First-principles data

According to DFT-PBEsol, TiO2 (space group P3121) (-1% biaxial strain in the (0001) plane) has an ε$_{zz}$ (z normal to the (0001) plane) of 1.311 %.

At the PBE+D3(BJ) level, ordered W$_{0.5}$Mo$_{0.5}$SSe (space group P-6m2) (+3% isotropic strain within the (0001) plane) shows an ε$_{zz}$ (z normal to the (0001) plane) of -1.027 %.

At the PBE+D3(BJ) level, ordered In$_{0.25}$Ga$_{0.75}$Se$_{0.75}$S$_{0.25}$ (space group P3m1) (+1.2% isotropic strain within the (0001) plane) shows an ε$_{zz}$ (z normal to the (0001) plane) of -0.665 %.

According to DFT-PBE, MgCdZnS3 (space group P3m1) (+1.2% biaxial strain in the (0001) plane) has an ε$_{zz}$ (z normal to the (0001) plane) of -0.854 %.

At the DFT-PBE level, ordered Cd$_{0.5}$Zn$_{0.5}$Te (space group P3m1) (-2.4% isotropic strain within the (0001) plane) shows an ε$_{zz}$ (z normal to the (0001) plane) of 1.514 %.

At the DFT-PBE level, ordered Ta$_{0.5}$Nb$_{0.5}$C (space group R-3m) (+1.2% isotropic strain within the (0001) plane) shows an ε$_{zz}$ (z normal to the (0001) plane) of -0.844 %.

At the DFT-r2SCAN level, CSi$_{3}$ (space group P3m1) (-1.2% isotropic strain within the (0001) plane) shows an ε$_{zz}$ (z normal to the (0001) plane) of 0.424 %.

According to DFT-PBEsol, ordered GaP$_{0.5}$As$_{0.5}$ (space group P3m1) (+0.8% isotropic strain within the (0001) plane) has an ε$_{zz}$ (z normal to the (0001) plane) of -0.296 %.

At the DFT-PBEsol level, ThCo3 (space group R-3m) (+0.5% biaxial strain in the (0001) plane) shows an ε$_{zz}$ (z normal to the (0001) plane) of -0.444 %.

According to DFT-r2SCAN, Zr4Al3 (space group P6/mmm) (-1.2% biaxial strain in the (0001) plane) has an ε$_{zz}$ (z normal to the (0001) plane) of 0.705 %.

According to DFT-PBEsol, Al$_{5}$Co$_{2}$ (space group P6$_{3}$/mmc) (+2.4% isotropic strain within the (0001) plane) has an ε$_{zz}$ (z normal to the (0001) plane) of -1.121 %.

At the DFT-PBEsol level, Mo$_{6}$W (space group R-3) (-2% isotropic strain within the (0001) plane) shows an ε$_{zz}$ (z normal to the (0001) plane) of 2.143 %.